Task: estimate the ωB97M-V/SMD//B3LYP-D4 with no outer waters result for aqueous [Ti(C6H4O2)(OH)(H2O)4]⁺ (pentagonal bipyramidal, singlet, ligand bound by 2 phenolic O; ligand, in any protonation state: catecholate).
Answer: intrinsic atomic orbital charge on Ti 1.52 e, intrinsic atomic orbital charge on the catecholate ligand -0.90 e, mean intrinsic atomic orbital charge per water ligand 0.18 e, intrinsic atomic orbital charge on the hydroxide ligand -0.33 e and intrinsic atomic orbital charge on the most positive H 0.442 e